r2SCAN + spin-orbit coupling run on Ni₂Rh₃ (C2/m) finished: magnetic anisotropy energy = 0.020 meV per magnetic atom
r2SCAN + spin-orbit coupling run on VNi₁₂As₃ (P4/mmm) finished: magnetic anisotropy energy = 0.035 meV per magnetic atom
r2SCAN + spin-orbit coupling run on KFe(CO3)2 (R-3) finished: magnetic anisotropy energy = 0.018 meV per magnetic atom
r2SCAN + spin-orbit coupling run on V₆Mn₅Si (Immm) finished: magnetic anisotropy energy = 0.0028 meV per magnetic atom
r2SCAN + spin-orbit coupling run on HfMnPt₂ (P4/mmm) finished: magnetic anisotropy energy = -1.7 meV per magnetic atom
r2SCAN + spin-orbit coupling run on CoRh₅ (P4/mmm) finished: magnetic anisotropy energy = 0.36 meV per magnetic atom
r2SCAN + spin-orbit coupling run on Cu2MnInS4 (I-42m) finished: magnetic anisotropy energy = -0.12 meV per magnetic atom
r2SCAN + spin-orbit coupling run on FePd6Au5 (Cmmm) finished: magnetic anisotropy energy = 0.12 meV per magnetic atom
r2SCAN + spin-orbit coupling run on HfMnRu2 (P4/mmm) finished: magnetic anisotropy energy = -0.28 meV per magnetic atom
r2SCAN + spin-orbit coupling run on La₂FeAgC (P4/mmm) finished: magnetic anisotropy energy = -0.15 meV per magnetic atom
r2SCAN + spin-orbit coupling run on NbFeIrAl (F4̄3m) finished: magnetic anisotropy energy = -1.0 meV per magnetic atom
r2SCAN + spin-orbit coupling run on TlFe(PO4)2 (C2/m) finished: magnetic anisotropy energy = 0.14 meV per magnetic atom
r2SCAN + spin-orbit coupling run on Ta₂Co₂RuIrZn₂ (P4̄m2) finished: magnetic anisotropy energy = -0.69 meV per magnetic atom
r2SCAN + spin-orbit coupling run on Ni₆Rh₂Zn (C2/m) finished: magnetic anisotropy energy = 0.030 meV per magnetic atom, magnetic anisotropy field = 1.4 T
r2SCAN + spin-orbit coupling run on Ti₂MnSi₂ (Immm) finished: magnetic anisotropy energy = 0.042 meV per magnetic atom
r2SCAN + spin-orbit coupling run on Sr₂Mn₂O₅ (Cmmm) finished: magnetic anisotropy energy = 0.19 meV per magnetic atom